{"compound": "SrZn₂AsP", "space_group": "P2₁/m", "method": "r2SCAN", "formation energy per atom [eV/atom]": -0.82}
{"compound": "tungsten molybdenum nitride WMo₂N₆", "space_group": "Cmcm", "method": "r2SCAN", "formation energy per atom [eV/atom]": -0.40}